First-principles data

Formula, System, Functional, Remark, Result
"initially bare Al(111), after adsorbing 7.3 Br per nm²", 0.83 nm² cell, r²SCAN+rVV10, "a rebuilt layer, which a real surface needn't reach", "average Bader charge, before surface modification, on surface Al atoms that receive 1 added Br 0.01 e; mean net atomic charge (Bader) after modification, surface Al with 1 added Br neighbors 0.38 e; mean Al–Al back-bond length before modification, for back bonds that stay intact, surface Al bonded to 1 of the added Br 2.834 Å; mean d(Al–Al) of intact back bonds, post-modification, surface Al with 1 added Br 2.845 Å"
"hydroxylated monoclinic HfO2(001) with 7.6×10¹⁴ bridging OH/cm², after adsorbing 0.9×10¹⁴ HCl/cm²", 1.05 nm² supercell, r²SCAN+rVV10, -, "average Bader charge, before surface modification, on surface Hf atoms that receive 1 added Cl 2.69 e; mean net atomic charge (Bader) after modification, surface Hf with 1 added Cl neighbors 2.72 e; mean Hf–O back-bond length before modification, for back bonds that stay intact, surface Hf bonded to 1 of the added Cl 2.093 Å; mean d(Hf–O) of intact back bonds, post-modification, surface Hf with 1 added Cl 2.130 Å"
"F-substituted a-InGaZnO4 (initially bare, 6.0 O nm⁻² replaced, 2 F for each)", 1.16 nm² supercell, r²SCAN+rVV10, one patch of a glass that a learned potential made, "average Bader charge, before surface modification, on surface In atoms that receive 1 added F 1.92 e; mean net atomic charge (Bader) after modification, surface In with 1 added F neighbors 1.97 e; mean In–O back-bond length before modification, for back bonds that stay intact, surface In bonded to 1 of the added F 2.120 Å; mean d(In–O) of intact back bonds, post-modification, surface In with 1 added F 2.096 Å"